Computed values

formula & symmetry & system & functional & remark & specific surface energy [J/m²] \\
\hline
BaCaPt & P4/nmm & (001) surface, 16.1 Å film & BEEF-vdW & doubtful: it includes the strain energy of another functional's geometry & 0.29 \\
In$_{4}$AlP$_{2}$As$_{3}$ (0 1 0) surface & No. 8 & film thickness 4.2 Å & DFT-r2SCAN & - & 0.55 \\
Ta$_{3}$Nb$_{2}$Fe (1 0 0) surface & No. 65 & film thickness 9.0 Å & MACE-MPA-0 (machine-learned potential) & - & 2.14 \\
PdCrO$_{4}$ (1 1 0) surface & No. 109 & film thickness 8.9 Å & MACE-MPA-0 (machine-learned potential) & - & 0.88 \\